1. wolframite-type TaScO4: strained cells' levels (r2SCAN, without spin-orbit coupling) valence-band deformation potential 2.6 eV
2. GaSe in P-6m2: ensemble Monte Carlo (on r2SCAN's valleys corrected by HSE06) electron drift velocity at 20 kV/cm 0.354 10⁷ cm/s